Task: estimate the HSE06@PBE result for orthorhombic aluminum tantalate (space group Cmc2_1).
Answer: computed direct gap E_g,dir 5.029 eV